| compound | symmetry | system | functional | remark | result | measured |
|---|---|---|---|---|---|---|
| PtWS4 | R-3m | on the lattice of PtWSe4 | HSE06 | - | density of states within about 0.2 eV of the Fermi energy 0.177 states/eV per atom | - |
| C1 Cu1 N1 S1 | P6₃mc | -2.4% [11̄00] uniaxial strain | PBEsol | - | mean lateral strain ε_lat 0.763 % | - |
| CaMn₂C₂ (calcium manganese carbide) | Fddd | nonmagnetic calculation | LDA | - | density of states within about 0.2 eV of the Fermi energy 1.119 states/eV per atom | - |
| Ag2 Cd1 Ge1 Se3 Te1 | Cm | +1% [100] uniaxial strain | HSE12s | - | calculated bandgap 0.79 eV | - |
| AlB2-type molybdenum diboride | - | (112̄0) biaxial strain, ε = -3% | WC | - | calculated bandgap 0.00 eV | unstrained MoB2 (hexagonal, P6/mmm): band gap 0 eV (metallic, no gap) |
| silver tantalate (AgTaO₃) | Pm3̄m | cell parameters taken from KTaO₃ | mTASK | - | conduction-band effective mass 0.45 m0 | - |
| Br2 Cl1 Cs2 I1 Ni1 | Pm | cell parameters taken from Cs₂PtIClBr₂ | PBEsol | - | modulus of rigidity (Hill average) 5.57 GPa; Young's modulus E in the Hill approximation 13.78 GPa; ν (Hill average) 0.237; polycrystalline longitudinal sound velocity 2.069 km/s; S-wave velocity of the polycrystalline material 1.215 km/s | - |
| ErZrBi intermetallic | P4/nmm | - | PET-OMat-S (machine-learned potential) | - | enthalpy of formation -0.51 eV atom⁻¹ | - |
| CsInBiH | P3m1 | +2% biaxial strain in the (0001) plane | WC | doubtful | calculated bandgap 0.00 eV | - |
| Ga3 Ge2 O14 Sr3 Ta1 | P321 | +3% biaxial (0001) strain at constant perpendicular cell length | r²SCAN+D3(BJ) | doubtful | m_h* (harmonic average over directions) 3.243 m0 | - |
| cadmium diarsenide (CdAs₂) | I4₁22 | +2% biaxial (110) strain at constant perpendicular cell length | LDA | - | E_strained − E_unstrained 7.434 meV/atom; average in-plane stress (tensile positive) 2.412 GPa | - |
| strontium zincate (SrZnO₂) | R3̄m | (101̄0) biaxial strain, ε = -2% | HSE06 | - | strain perpendicular to the (101̄0) plane 1.921 % | - |
| NaRhF₆ (sodium rhodium fluoride) | R3̄ | - | AM05 | doubtful: the cells may be in different spin or electronic states, so their differences needn't come from the stated change | density of states within about 0.2 eV of the Fermi energy 0.850 states/eV per atom | - |
| S3 Sn2 Te3 V1 | P3m1 | - | rev-vdW-DF2 | - | net magnetization 0.15 μB per atom | - |
| VNi3Se4 | P-42m | -1% biaxial strain in the (001) plane | HSEsol | - | calculated bandgap 0.00 eV | - |
| Nb₆MoPd intermetallic | Pmmm | - | vdW-DF-cx | doubtful: it includes the strain energy of another functional's geometry | ΔE vs. I4/mmm order -23.43 meV/atom | - |